Simulation summary

Formula; Symmetry; System; Theory; Remark; Formation enthalpy [eV]
Bi3Sb3Se4Te5; P1; neutral Te-on-Se antisite (next to 1 Bi and 2 Sb), 30-atom cell, from the pure elements; PBE+D3; doubtful: it includes the strain energy of another functional's geometry; 0.20